Computed values

When the neutral barium vacancy (12-fold site) in Ba3LaFe2O9 in P-3m1, trigonal (vs. pure elements, 30 atoms/cell) is calculated with PBEsol, the defect formation energy is 7.9 eV.

We ran PBEsol on the neutral sodium vacancy in anti-ReO3-type sodium nitride (supercell size: 32 atoms, chemical potential limit: N-rich) and found that its defect formation energy is 2.1 eV.

We ran PBEsol on a neutral germanium-on-silicon antisite (site 3 of 5) in VW2GeSi5 in I4mm, tetragonal (vs. pure elements, 36 atoms/cell) and found that its defect formation energy is 0.8 eV.

We ran r2SCAN on a neutral sodium-on-tin antisite (6-fold site) in ordered K0.5Na0.5SnCl3 in R3, rhombohedral (vs. pure elements, 30 atoms/cell) and found that its defect formation energy is -1.3 eV.

When the neutral oxygen vacancy (next to 1 Ti) in tetragonal perovskite BTO (vs. pure elements, 30 atoms/cell) is calculated with MACE-MPA-0 (machine-learned potential) (remark: doubtful: the cells may differ in a second way, such as a distortion that only some of them made, so their differences needn't come from the stated change), the defect formation energy is 4.9 eV.

When the neutral lanthanum vacancy in LaScO3 (lanthanum scandate) in P21/m, monoclinic (vs. pure elements, 30 atoms/cell) is calculated with r2SCAN, the defect formation energy is 14.4 eV.

We ran r2SCAN+SOC on the neutral zirconium vacancy in ZrTa2 in Fd-3m, cubic (supercell size: 24 atoms, chemical potential limit: Ta-rich) (remark: doubtful: it includes the strain energy of another functional's geometry) and found that its defect formation energy is 4.6 eV.

When a neutral selenium-on-platinum antisite (site 1 of 5) in ordered PtS0.2Se1.6Te0.2 in P3m1, trigonal (vs. pure elements, 45 atoms/cell) is calculated with optB88-vdW (remark: doubtful: it includes the strain energy of another functional's geometry), the defect formation energy is 1.6 eV.

We ran r2SCAN on the neutral indium vacancy (site 3 of 4) in In6N5As in Cm, monoclinic (vs. pure elements, 36 atoms/cell) (remark: doubtful: a label or description may not fit the structure that was computed) and found that its defect formation energy is 2.3 eV.

When the neutral selenium vacancy (site 2 of 5) in Hf4TaSe10 in P-3m1, trigonal (vs. pure elements, 45 atoms/cell) is calculated with HSE06+D3(BJ) (remark: doubtful: it includes the strain energy of another functional's geometry), the defect formation energy is 4.5 eV.

When the neutral rubidium vacancy in Rb2TeO2F4 in I4/m, tetragonal (vs. pure elements, 36 atoms/cell) is calculated with SevenNet-0 (machine-learned potential), the defect formation energy is 4.2 eV.

We ran LDA on the neutral sulfur vacancy (next to 3 Zr) in ordered Hf0.5Zr0.5S0.5Se1.5 in P3m1, trigonal (vs. pure elements, 48 atoms/cell) (remark: doubtful: it includes the strain energy of another functional's geometry) and found that its defect formation energy is 4.3 eV.